Calculated properties

1. silicon (space group Fd-3m) substitutionally doped with carbon to 7.7×10²⁰ atoms/cm³ (1.56 atomic percent), periodically doped with neutral impurities, r2SCAN cell parameters from before doping, excluding SOC: DFT (r2SCAN) (remark: not checked against measurements) number of free carriers per dopant in the host's bands 0.00
2. the reaction Al(EtCp)Cl2* → Al(EtCp)Cl* + Cl* on Al-terminated RuAl(100): RPBE//rev-vdW-DF2 (remark: this method puts whole depositions too far uphill) reaction energy (each species adsorbed separately) 0.04 eV
3. Al3 Hf1 [I4/mmm, No. 139], V_Al–V_Hf complex, D0₂₂ phase: r2SCAN + transition-state theory with r2SCAN vibrations (remark: this method missed its lab check on diffusion in compounds; a lower path may exist) log10 of the defect's own diffusion coefficient in cm²/s at 300 °C (along c) -22.1
4. bare Mo(110), C atom (in C8H10O2Ru; bonded to 3 C and Ru; one of 2 alike) of reacted tricarbonyl(2,3-dimethylbutadiene)ruthenium (split into C8H10O2Ru (on Mo) and CO (on Mo)), coverage 0.89 per nm²: r2SCAN+rVV10 (remark: other products may be lower) shortest bond length C-C 1.42 Å, longest bond length C-C 1.50 Å, bond length C-Ru 2.20 Å, height above the adsorbate-free surface's top heavy atom 4.3 Å
5. amorphous oxide of Ga and Zn in the atomic ratio 1:5, O atom (bonded to 4 Zn at 1.95 to 2.09 Å), defect-free, melt-quenched sample 2: r2SCAN with semicore states (remark: such values missed their lab check; a learned potential made the glass; the sign means little, as η is near 1) quadrupole coupling C_Q of ¹⁷O -2.01 MHz
6. O2 at the clean hexagonal La2O3(0001) surface, non-dissociative adsorption, θ = 0.83 nm⁻²: r2SCAN+rVV10 net Bader charge on the adsorbate -0.02 e, vacuum level shift on adsorption -0.06 eV, magnitude of the adsorbate's Hirshfeld spin moment 1.97 μB
7. gas-phase dissociation Al(iPr)Cl → AlCl + iPr: r2SCAN-D4//ωB97X-D3(BJ) (remark: not checked against measurements) bond dissociation energy at 0 K 1.14 eV
8. the gas-phase dissociation GeH2(NH2)⁻ → GeH(NH2)⁻ + H: ωB97M-V//ωB97X-D3(BJ) (remark: not checked against measurements) dissociation energy at 0 K 2.94 eV
9. the gas-phase reaction Ru(EtCp)2 + C6H5OH → Ru(OC6H5)(EtCp) + EtCpH, second reactant: a molecular model of a phenolic hydroxyl; surface modeled: an oxidised carbon mask, or a resist; EtCpH: 1-ethylcyclopentadiene: PBE0-D3(BJ)//ωB97X-D3(BJ) (remark: not checked against measurements; the saddle lies below the separated products) activation enthalpy at 298 K (from separated reactants, singlet path) 174.7 kJ/mol
10. gaseous WOS2⁻, doublet, anion of: oxodisulfidotungsten: ωB97X-D3(BJ) harmonic wavenumber (mode 1 of 6 in ascending order) 33 cm-1, harmonic wavenumber (mode 2 of 6 in ascending order) 151 cm-1, harmonic wavenumber (mode 3 of 6 in ascending order) 255 cm-1, harmonic wavenumber (mode 4 of 6 in ascending order) 516 cm-1, harmonic wavenumber (mode 5 of 6 in ascending order) 532 cm-1, harmonic wavenumber (mode 6 of 6 in ascending order) 984 cm-1
11. SiGe (F-43m) with Al on 6.25% of the Si sites (1.5×10²¹ cm⁻³), ordered alloy, periodic array of neutral dopants, at the undoped r2SCAN lattice, no spin-orbit coupling: LAK on r2SCAN geometries (remark: not checked against measurements) band velocity relative to the undoped band's (corrected for the array's band folding, at the Fermi surface) 0.98, spectral weight kept by the unfolded band (at the Fermi surface) 82 %, share of the band on Al (at the Fermi surface) 5.0 %, share of the band on the replaced atom before doping (at the Fermi surface) 2.6 %
12. the reaction SiH2Cl* → SiHCl* + H* on Si-terminated tetragonal MoSi2(112): rev-vdW-DF2 (remark: not checked against measurements) reaction energy (each species adsorbed separately) -0.34 eV
13. [Ru(HO2)(H2O)5]³⁺ in aqueous solution, octahedral, triplet, ligand bound by 1 O, protonated at O; ligand, in any protonation state: peroxide: ωB97M-V/SMD//B3LYP-D4 with no outer waters (remark: a structure keeps a stray imaginary mode; a ligand is largely a radical, so the oxidation state is only formal) intrinsic atomic orbital charge on Ru 1.50 e, intrinsic atomic orbital charge on the HO2 ligand 0.15 e, mean intrinsic atomic orbital charge per water ligand 0.27 e, intrinsic atomic orbital charge on the most positive H 0.473 e, spin population on Ru 1.05
14. Sn-substituted brookite TiO2 (2 Sn replacing Ti per 8 formula units), one quasi-random cell, stress-free, space group Pc: r2SCAN+rVV10 (remark: not checked against measurements; the brookite cell's phonons weren't tested) shortest lattice constant 5.221 Å, middle lattice constant 5.512 Å, longest lattice constant 9.303 Å, volume per formula unit 33.46 Å³, largest displacement from an ideal site 0.10 Å
15. *SiCl2OH → *SiClOH + *Cl on Mo3Si(110) (Si-terminated): optB88-vdW//rev-vdW-DF2 (remark: not checked against measurements) reaction energy (each species adsorbed separately) 0.21 eV
16. rocksalt-ZrN(001)/fcc-Rh(111) interface, from bottom to top, interface supercell of 3:5 surface cells, strain no more than 1.2%, close-packed rows 14° off those of the crystal before: LAK + Landauer transport (remark: the same calculation in r2SCAN missed its lab check on sharp joins of pure metals; an idealized interface) specific resistance 9.28 fΩ m², mean electron reflection probability (incident from the lower ZrN) 90.4 %, mean electron reflection probability (incident from the upper Rh) 95.5 %, Landauer conductance per area 0.1002 ×10¹⁵ S/m²
17. isolated Cu adatom on Ru(0001) with 25% Zn in the top layer: transition-state theory on PBEsol (remark: not checked against measurements; the added element's arrangement is assumed) rate per path of hopping in the easiest direction (25 °C) 2e+06 s⁻¹, rate per path of hopping in the easiest direction (100 °C) 3.1e+07 s⁻¹, rate per path of hopping in the easiest direction (250 °C) 7.1e+08 s⁻¹, rate per path of hopping in the easiest direction (400 °C) 4e+09 s⁻¹
18. anatase TiO2 with 1 Ba for Ti and 2 Ta for Ti in 8 formula units, lowest arrangement found, stress-free, space group P2, the ideal anatase cell's axes a ≤ b: r2SCAN+rVV10 (remark: not checked against measurements) lattice constant a 3.828 Å, lattice constant b 3.828 Å, lattice constant c 10.913 Å, volume per formula unit 39.97 Å³, largest deviation of a cell angle from 90° 0.1 degrees
19. Al0.67Sc0.33N in the flat-layer P6_3/mmc-type hexagonal structure (planarity imposed), 8.33% of cation sites occupied by B, in-plane lattice fixed to that of wurtzite (0001) at -2% biaxial strain, one Al28Sc16B4N48 special quasirandom structure: DFT (LDA) (remark: not checked against measurements) lattice constant a 3.165 Å, lattice constant c 4.623 Å
20. the reaction SiI* → I* + Si* on Si-terminated NbSi2(10-12): harmonic transition-state theory on r2SCAN+rVV10//rev-vdW-DF2 (remark: the same calculation in rev-vdW-DF2 missed its lab check on barriers; a pose with a barely broken bond is lower; the saddle is mainly another motion than the bond's breaking) log10 of the forward rate constant in s⁻¹ (200 °C) 6.9, log10 of the forward rate constant in s⁻¹ (300 °C) 7.9, log10 of the forward rate constant in s⁻¹ (400 °C) 8.5
21. cleavage of the Si–F bond in Si(SiH3)3–F (a cluster model of halogen-etched silicon) by H3PO4 in aqueous solution, associative pathway, 3 additional explicit waters, etchant concentration 1 mol/L: B3LYP-D4/C-PCM (remark: this method missed its lab check) Gibbs energy rise at 25 °C (between the two points that set ωB97M-V's barrier) 67.7 kJ/mol
22. c-Si, Cd at a substitutional site, charge -1, spin 1/2, about Cs symmetry, nucleus: Si with 3 Si at 2.32 to 2.35 Å and 1 Cd at 2.49 Å, 4.07 Å from the atom with the most spin, mean of 2 alike: hybrid DFT (HSE06) (remark: sensitive to the k-mesh; the isotropic part lacks core polarization) isotropic ²⁹Si hyperfine coupling a -11.7 MHz, axial ²⁹Si hyperfine coupling b (A∥ = a + 2b) -5.31 MHz
23. aqueous Si(OH)3-OSi(OH)F2 + HF reaction (Si–O cleavage, SiO2 cluster model), associative pathway, 3 additional explicit waters, etchant concentration 1 mol/L: PBE0-D3(BJ)/SMD//B3LYP-D4 (remark: this method missed its lab check) Gibbs energy barrier at 25 °C (largest rise from the reactants or any minimum reached first) 37.0 kJ/mol, log10 of the Eyring rate per bond in s⁻¹ (25 °C, 1 mol/L of etchant) 6.3
24. reaction NiH2(g) + e⁻ → NiH⁺(g) + H(g) + 2e⁻: CCSD(T)//ωB97X-D3(BJ) (remark: not checked against measurements; a ground state's spin is unsure) thermochemical threshold energy at 0 K 10.51 eV